First-principles data

At the PW6B95-D3(BJ)//ωB97X-D3(BJ) level, the reactant complex of the gas-phase oxidative addition Rh(MeCp) + HI → RhH(MeCp)I (triplet) (remark: not checked against measurements) shows an enthalpy at 298 K relative to the separated reactants of -77.1 kJ/mol.

According to r2SCAN-D4//ωB97X-D3(BJ), the product complex of the gas-phase ligand exchange Al(C2H5)3 + BH3 → AlH(C2H5)2 + BH2CH2CH3 (singlet) (remark: not checked against measurements) has an enthalpy at 298 K relative to the separated reactants of -181.3 kJ/mol.

At the r2SCAN-D4//ωB97X-D3(BJ) level, the reactant complex of the gas-phase abstraction Ir(EtCp)(cod) + H → Ir(cyclo[CH2CH2CHCHCH2CHCHCH])(EtCp) + H2 (doublet; cod: 1,5-cyclooctadiene) (remark: not checked against measurements) shows an enthalpy at 298 K relative to the separated reactants of -1.1 kJ/mol.

According to PBE0-D3(BJ)//ωB97X-D3(BJ), the product adduct in the gas-phase ligand-exchange reaction of Ga(CH₃)₃ with Al(C₂H₅)₃ to give Ga(C₂H₅)(CH₃)₂ and Al(C₂H₅)₂(CH₃) (singlet) (remark: not checked against measurements) has an enthalpy at 298 K relative to the separated reactants of -72.9 kJ/mol.

According to PW6B95-D3(BJ)//ωB97X-D3(BJ), the RhH(CO)₃···NH₃ precursor complex on the gas-phase oxidative-addition pathway to RhH₂(NH₂)(CO)₃ (singlet) (remark: not checked against measurements) has an enthalpy at 298 K relative to the separated reactants of -30.9 kJ/mol.

At the PBE0-D3(BJ)//ωB97X-D3(BJ) level, an intermediate of the gas-phase reaction MoOCl4 + Si(OSiH3)3 → MoCl4 + Si(O)(OSiH3)3 (doublet, with both the old and the new bonds; second reactant: a molecular model of an E′ centre, which is a threefold Si with an unpaired electron; surface modeled: silica) (remark: not checked against measurements) shows an enthalpy at 298 K relative to the separated reactants of -341.0 kJ/mol.

At the PW6B95-D3(BJ)//ωB97X-D3(BJ) level, the reactant complex of the gas-phase reaction MoO2Br2 + SiH3NHSiH3 → MoO(N(SiH3)2)(OH)Br2 (singlet; second reactant: a molecular model of an imide bridge; surface modeled: silicon nitride) (remark: not checked against measurements) shows an enthalpy at 298 K relative to the separated reactants of -35.7 kJ/mol.

According to ωB97M-V//ωB97X-D3(BJ), the reactant complex of the gas-phase reaction Ru(C2H5)Cp(CO) + Si(OH)2(OSiH3)2 → RuH(OSi(OH)(OSiH3)2)(C2H5)Cp(CO) (singlet; second reactant: a molecular model of a geminal silanol; surface modeled: silica) (remark: not checked against measurements) has an enthalpy at 298 K relative to the separated reactants of -41.7 kJ/mol.

According to ωB97M-V//ωB97X-D3(BJ), the reactant complex of the gas-phase reaction CoCp(CO) + Si(NH2)4 → CoH(NHSi(NH2)3)Cp(CO) (triplet; second reactant: a molecular model of an amino group; surface modeled: silicon nitride) (remark: not checked against measurements) has an enthalpy at 298 K relative to the separated reactants of -61.3 kJ/mol.

At the PBE0-D3(BJ)//ωB97X-D3(BJ) level, the association complex formed by IrCl(CO)₃ and Al(CH₃)₃ in the gas phase before they exchange ligands to yield Ir(CH₃)(CO)₃ and Al(CH₃)₂Cl (singlet) (remark: not checked against measurements) shows an enthalpy at 298 K relative to the separated reactants of -51.7 kJ/mol.

According to PBE0-D3(BJ)//ωB97X-D3(BJ), an intermediate along the protonolysis pathway Rh(CH₂CHCH₂)(CO)₂(g) + HI(g) → RhI(CO)₂(g) + CH₃CHCH₂(g) (singlet, whose only reacting bonds are the old Rh-C and the new Rh-I) (remark: not checked against measurements) has an enthalpy at 298 K relative to the separated reactants of -31.5 kJ/mol.

According to PW6B95-D3(BJ)//ωB97X-D3(BJ), a gas-phase ligand-exchange intermediate (reactants Al(CH₃)₂Cl + AlI₃, products Al(CH₃)ClI + Al(CH₃)I₂) (singlet, with both the old and the new bonds) (remark: not checked against measurements) has an enthalpy at 298 K relative to the separated reactants of -93.1 kJ/mol.

According to PBE0-D3(BJ)//ωB97X-D3(BJ), the product adduct in the gas-phase ligand-exchange reaction of AlH(CH₃)₂ with SiH₂Cl₂ to give Al(CH₃)₂Cl and SiH₃Cl (singlet) (remark: not checked against measurements) has an enthalpy at 298 K relative to the separated reactants of -112.5 kJ/mol.

According to PBE0-D3(BJ)//ωB97X-D3(BJ), the reactant complex of the gas-phase abstraction Ru(EtCp)(dmpd) + H → Ru(cyclo[C(CHCH3)CHCHCHCH])(dmpd) + H2 (doublet; dmpd: 2,4-dimethylpentadienyl) (remark: not checked against measurements) has an enthalpy at 298 K relative to the separated reactants of -1.3 kJ/mol.

At the r2SCAN-D4//ωB97X-D3(BJ) level, an intermediate in the oxidative addition reaction RhCl(PF₃) + SiH₂Cl₂ → Rh(SiH₂Cl)Cl₂(PF₃) in the gas phase (triplet, with both the old and the new bonds, off the path) (remark: not checked against measurements) shows an enthalpy at 298 K relative to the separated reactants of -73.2 kJ/mol.

At the PW6B95-D3(BJ)//ωB97X-D3(BJ) level, the reactant complex for HfCl₄ + Si(OH)(CH₃)(OSiH₃)₂ → Hf(OSi(CH₃)(OSiH₃)₂)Cl₃ + HCl in the gas phase (singlet; second reactant: a molecular model of a silanol beside a methyl; surface modeled: a low-k organosilicate) (remark: not checked against measurements) shows an enthalpy at 298 K relative to the separated reactants of -94.7 kJ/mol.